{"compound": "enargite Cu₃AsS₄", "system": "Br(S) defect (site 2 of 3), 1 in 16", "method": "r2SCAN+rVV10", "substitution energy [eV]": 0.24}
{"compound": "MgYCu₄ intermetallic", "space_group": "F4̄3m", "system": "Pt(Cu) defect, 1 in 16", "method": "MACE-MPA-0 (machine-learned potential)", "substitution energy [eV]": -1.51}